{"formula": "trigonal GeIO6Sc", "sg": "P312, no. 149", "case": "lattice parameters set to ScPbIO6 values", "xc": "HSE", "calculated band gap Eg [eV]": 3.16}
{"formula": "Al3MoC4", "sg": "R-3m", "xc": "HSE03", "electronic density of states near the Fermi level (within about 0.2 eV) [states/eV per atom]": 0.339}
{"formula": "Fe3Pt2PdNi6", "sg": "Pmm2", "case": "at 5 GPa", "xc": "r2SCAN-L", "net spin moment [Bohr magnetons per atom]": 1.18}
{"formula": "rhombohedral Ge5SSe3Te", "sg": "R3m, no. 160", "xc": "r²SCAN", "formation energy per atom [eV/atom]": -0.13}
{"formula": "rhombohedral Al3CoMo2", "sg": "R-3m, no. 166", "xc": "SevenNet-l3i5 (machine-learned potential)", "formation energy per atom [eV/atom]": -0.29}
{"formula": "Sr5BiPO2", "sg": "Cm", "xc": "HSE", "calculated minimum direct energy gap [eV]": 1.740, "median optical transition energy E_med [eV]": 4.232}
{"formula": "rhombohedral SbSc2Te", "sg": "R-3m, no. 166", "xc": "r²SCAN", "θD from the mean sound velocity [K]": 302.2}
{"formula": "KTaSe2", "sg": "P63/mmc", "xc": "GGA-PBEsol", "elastic stiffness c33 [GPa]": 132.7, "elastic stiffness c44 [GPa]": 40.29, "ν (Hill average)": 0.234, "longitudinal acoustic velocity (polycrystalline average) [km s⁻¹]": 4.171, "vt (polycrystal) [km s⁻¹]": 2.459, "θD from the mean sound velocity [K]": 289.3}
{"formula": "monoclinic GeIn2Sn5Ti4", "sg": "Cm, no. 8", "xc": "AM05", "remark": "doubtful: it includes the strain energy of another functional's geometry", "formation energy per atom [eV/atom]": -0.24}
{"formula": "tetragonal Co4Si", "sg": "I4/m, no. 87", "case": "spin-parallel state", "xc": "BEEF-vdW", "volume per atom [Å³ per atom]": 10.8}
{"formula": "orthorhombic CuMg2O4Pb", "sg": "Pmm2, no. 25", "xc": "DFT-LDA", "electronic density of states near the Fermi level (within about 0.2 eV) [states/eV per atom]": 0.272, "largest local magnetic moment (spin contribution) [μ_B]": 0.000}
{"formula": "tetragonal Bi2NiSc", "sg": "P4/nmm, no. 129", "case": "at p = 1 GPa", "xc": "GGA-PBEsol", "volume per atom [Å³ per atom]": 21.3}